DFT results

formula & space group & system & theory & remark & result \\
\hline
alpha-quartz SiO2 & P3221 & C on Si's site next to interstitial H, charge -1, C1 symmetry, local vibrational mode: the 3rd highest of 6, a bend or wag of H across its bond to C & RPBE at r²SCAN's lattice & - & ω_harm 1412 cm^-1 \\
Cl-covered Si(001)-2×1 & - & band of the symmetric Si-Cl stretch of Cl bonded to Si (mixed with the Ge-Si stretch of Si bonded to three Cl and Ge; skeletal bend at Si bonded to three Cl and Ge; one mode per cell) at the reacting site after the step SiCl2(g) + Cl* → SiCl3* (at a surface Ge atom next to Si), 2.4 nm² cell & GGA-PBEsol & the product may have lower forms & harmonic vibrational wavenumber ν̃ 498 cm^-1 \\